Simulation summary

3R-WS2 [R3m] was studied in PET-OMat-S+D3(BJ) (machine-learned potential), where its relative energy vs. the 2H polytype equals 2.20 meV/atom. 1T-TaS2 was studied in optB88-vdW (remark: doubtful: it includes the strain energy of another functional's geometry), where its relative energy vs. the 2H polytype equals 15.06 meV/atom.